Calculated properties

cubic nickel ditelluride (space group #205), Co at the Ni position, 1 out of 8 / MACE-MPA-0 (machine-learned potential) / energy of substitution: 0.02 eV
rhombohedral ordered CdSe0.5Te0.5 (space group #160), I at the Se position, 1 out of 7 / GGA-PBE / energy of substitution: 0.67 eV
orthorhombic magnesium hafnium boride (MgHfB4) (space group #47), Li at the Mg position, 1 out of 4 / r²SCAN / energy of substitution: 0.22 eV
zirconium nitride bromide, P at the N position in a sheet, 1 out of 8 / DFT-LDA / energy of substitution: 3.55 eV
rhombohedral ordered CoGe0.25Si0.75 (space group #146), Al at the Co position (next to 6 Co, 1 Ge and 6 Si), 1 out of 16 / MACE-MPA-0 (machine-learned potential) / energy of substitution: 1.91 eV
K5Te3 (space group P-1), P substituting for Te (10-fold site), 1 in 12 / r²SCAN (remark: doubtful: it includes the strain energy of another functional's geometry) / energy of substitution: 2.95 eV
tetragonal ordered Sn0.1Si0.4Ge0.5 (space group #82), Ga at the Si position, 1 out of 12 / DFT-LDA / energy of substitution: 0.24 eV
D022 vanadium trialuminide, Si at the Al position (site 1 of 2), 1 out of 27 / r2SCAN+SOC (remark: doubtful: it includes the strain energy of another functional's geometry) / energy of substitution: 0.36 eV